DFT results

Formula & Symmetry & Functional & Result \\
\hline
CsSrCaO$_6$Br & R3, rhombohedral & SevenNet-l3i5 (machine-learned potential) & shear modulus (Hill average) 23.80 GPa; Young's modulus (Hill average) 62.77 GPa; elastic constant C11 99.63 GPa; elastic constant C12 49.75 GPa; elastic constant C13 36.43 GPa; elastic constant C33 80.66 GPa \\
Fe$_3$B & I$\bar{4}$2m, tetragonal & HISS & density of states within about 0.4 eV of the Fermi level 0.246 states/eV per atom; spin polarisation near the Fermi level -33.03 %; largest spin moment on one atom 2.994 μB \\
Nb$_3$Mo$_3$GaGe & R3, rhombohedral & r2SCAN & density 9.187 g/cm³; mean distance to the nearest neighbour 2.587 Å; lattice constant a 7.128 Å; lattice constant c 8.737 Å; mean distance from the Ga site to its 12 nearest neighbours 2.820 Å \\
Ni$_5$CuIn$_9$ & P31m, trigonal & PET-OMat-S (machine-learned potential) & energy of formation -0.14 eV/atom \\